DFT results

* Al(CH3)2Br/Mo(321) adsorption system: optB88-vdW//rev-vdW-DF2 (remark: the same calculation in rev-vdW-DF2 missed its lab check on binding energies; some starts fell apart, so it may be short-lived) ΔG_ads (harmonic approximation, 200 °C, 10 Pa) -1.37 eV, ΔG_ads (harmonic approximation, 300 °C, 10 Pa) -1.07 eV, ΔG_ads (harmonic approximation, 400 °C, 10 Pa) -0.78 eV